First-principles data

Zn on Si's site next to interstitial Cu in diamond cubic Si in Fd-3m (charge 0, spin 1/2, about Cs symmetry, nucleus: Si with 3 Si at 2.34 to 2.36 Å, 1 Cu at 2.53 Å and 1 Zn at 2.55 Å, with the most spin, mean of 2 alike) was studied in r2SCAN on HSE06 geometries, where its Voronoi atomic spin population ρ equals 0.139 electrons.